fluorinated hexagonal wurtzite (P6_3mc) ZnO(101̄0) with 11.9 F/nm², ligand transfer F* + AlH(CH3)2 → H* + AlF(CH3)2, which hands H to a top Zn atom (originally bonded to 4 F and 1 O), 1.34 nm² cell by r2SCAN+rVV10 (remark: the surface is metastable, as it has a lower form) -> length of the new H-Zn bond in the product 1.62 Å